Computed values

Within PBEsol, the band of the O-H stretch of OH bonded to Hf (the lower in wavenumber of 2 such; one mode per cell) at the reacting site after the step Hf-O-H* + Ti(OMe)4 → Hf-O-Ti(OMe)3* + MeOH (earlier: HfCl4 binds at O-H and loses Cl as HCl, then H2O replaces the grafted group's Cl with OH, releasing HCl (three times)) on α-cristobalite SiO2(101) with a single-silanol density of 4.9 nm⁻² (1.6 nm² surface cell) (remark: such values missed their lab check in r2SCAN+rVV10; the product may have lower forms) is found to have a ν̃_harm of 3707 cm-1. The band of the wag of CH2 bonded to C and Ru (the higher in wavenumber of 2 such; one mode per cell) at the reacting site after the step Ru(dmbd)(CO)3 → Ru(dmbd)(CO)2* + CO (dmbd = 2,3-dimethylbutadiene) on β-Si3N4(0001) surface terminated with 6.0 NH2 and 6.0 NH per nm² (1.5 nm² surface cell) was studied in rev-vdW-DF2 (remark: such values missed their lab check in r2SCAN+rVV10; the product may have lower forms), where its ν̃_harm equals 959 cm-1. The band of the bend of OH bonded to two Hf (the 3rd highest in wavenumber of 5 such; one mode per cell) at the reacting site after the step O-H* + (O)2HfCl2* → (O)3HfCl* + HCl (earlier: HfCl4 binds at O-H and loses Cl as HCl, then the grafted group loses Cl as HCl to another O-H; one surface proton had also moved) on hydroxylated monoclinic HfO2(001) (bridging OH density 7.6 nm⁻²) (1.1 nm² surface cell) was studied in r2SCAN+rVV10 (remark: such values missed their lab check in r2SCAN+rVV10; the product may have lower forms), where its ν̃_harm equals 972 cm-1 and its harmonic frequency with H replaced by D equals 715 cm-1.